Simulation summary

We ran WC on LiCuPdLa (space group R3m) and found that its density of states within about 0.2 eV of the Fermi energy is 0.506 states/eV per atom and its mean Fermi velocity ⟨v_F⟩ is 4.245 10⁵ m/s. When NiCo5Fe2 (space group I4/mmm) (-2% uniaxial strain along [001]) is calculated with PBEsol, the density of states within about 0.2 eV of the Fermi energy is 1.035 states/eV per atom, the electron spin polarization in an energy window around E_F is -53.16 %, the largest on-site spin moment is 2.528 Bohr magnetons, the magnetocrystalline anisotropy energy (positive for an easy axis) is -0.010 meV per atom, the E_MCA/V (easy axis positive) is -0.155 MJ/m³ and the M_orb for the most magnetic atomic species is 0.047 Bohr magnetons. When AgNiIr2Co2 (space group Amm2) is calculated with r2SCAN, the density of states within about 0.2 eV of the Fermi energy is 0.783 states/eV per atom, the electron spin polarization in an energy window around E_F is -22.77 % and the largest on-site spin moment is 2.122 Bohr magnetons. When NiAs-type AlAs (space group P63/mmc) is calculated with AM05, the density of states within about 0.2 eV of the Fermi energy is 0.205 states/eV per atom and the mean Fermi velocity ⟨v_F⟩ is 6.835 10⁵ m/s. When Co2Fe2Si (space group R-3m) (on the lattice of Fe2Co2Al) is calculated with r2SCAN, the density of states within about 0.2 eV of the Fermi energy is 0.470 states/eV per atom, the electron spin polarization in an energy window around E_F is -26.38 %, the largest on-site spin moment is 2.867 Bohr magnetons and the M_orb for the most magnetic atomic species is 0.043 Bohr magnetons. We ran PBEsol on W2NiPt (space group Pmm2) (at 2 GPa) and found that its density of states within about 0.2 eV of the Fermi energy is 0.685 states/eV per atom and its mean Fermi velocity ⟨v_F⟩ is 3.708 10⁵ m/s. We ran PBEsol on In3GaS4Te2 (space group Cm) (at 6 GPa) (remark: doubtful: the average over energy may be far from the value at the Fermi level itself, and can even change the other way) and found that its density of states within about 0.2 eV of the Fermi energy is 0.087 states/eV per atom. We ran TPSS on GaMnPd2 (space group Fm-3m) and found that its density of states within about 0.2 eV of the Fermi energy is 0.481 states/eV per atom, its mean Fermi velocity ⟨v_F⟩ is 6.525 10⁵ m/s, its electron spin polarization in an energy window around E_F is -20.47 % and its largest on-site spin moment is 3.855 Bohr magnetons. When Ga3Fe2Mn (space group Cmmm) is calculated with TM, the density of states within about 0.2 eV of the Fermi energy is 0.576 states/eV per atom, the electron spin polarization in an energy window around E_F is -47.36 % and the largest on-site spin moment is 2.571 Bohr magnetons. When Al2InAgTe4 (space group I-4) is calculated with LDA+SOC, the density of states within about 0.2 eV of the Fermi energy is 0.081 states/eV per atom. When Fe2NaSb2 (space group I4/mmm) (+0.8% uniaxial strain along [100]) is calculated with PBEsol, the density of states within about 0.2 eV of the Fermi energy is 0.494 states/eV per atom, the electron spin polarization in an energy window around E_F is 4.07 %, the largest on-site spin moment is 2.057 Bohr magnetons, the strain energy is 0.040 meV per atom and the uniaxial normal stress (compression negative) is 0.122 GPa. We ran vdW-DF on Cu2RuAl2 (space group I4/mmm) (on the lattice of Al2CoCu2) and found that its density of states within about 0.2 eV of the Fermi energy is 0.280 states/eV per atom. When NiCo2Fe (space group I-4m2) is calculated with LDA, the density of states within about 0.2 eV of the Fermi energy is 1.000 states/eV per atom, the mean Fermi velocity ⟨v_F⟩ is 2.767 10⁵ m/s, the electron spin polarization in an energy window around E_F is -26.92 %, the polycrystalline shear modulus in the Voigt-Reuss-Hill approximation is 118.2 GPa, the Young's modulus (Voigt–Reuss–Hill average) is 305.6 GPa and the elastic constant C11 is 323.7 GPa. We ran SCAN on A15 AuV3 and found that its density of states within about 0.2 eV of the Fermi energy is 1.535 states/eV per atom. We ran LDA (VWN) on Bi3In4Sb (space group I4mm) and found that its density of states within about 0.2 eV of the Fermi energy is 0.272 states/eV per atom. When In2GaS (space group Cmcm) (-3% biaxial strain in the (010) plane, other dimensions held) is calculated with SCAN+rVV10, the density of states within about 0.2 eV of the Fermi energy is 0.318 states/eV per atom.